Computed values

Calculations on CuSc₂O₄ (P1̄, No. 2) with r2SCAN yield an E_f of -2.86 eV/atom. Calculations on ScGa₃O₃ (P2₁/m, No. 11) with r2SCAN yield an E_f of -1.94 eV/atom. With r2SCAN, we obtain for MnFe₃Co₃Rh (P4/mbm, No. 127) an E_f of -0.24 eV/atom. With r2SCAN, we obtain for TiTa₂NbFe₈Sn₄ (P4/mmm, No. 123) an E_f of -0.05 eV/atom. With r2SCAN, we obtain for Mn2CuBe7Al2 (R-3m) an E_f of -0.18 eV/atom. Calculations on MgBe₂H₆ (C2/c, No. 15) with r²SCANh yield an E_f of -0.14 eV/atom. Calculations on Heusler TiMnCo2 (Fm-3m) with r2SCAN yield an E_f of -0.38 eV/atom. With r2SCAN, we obtain for Mg₃B₂N₄ (Ibam, No. 72) an E_f of -1.08 eV/atom.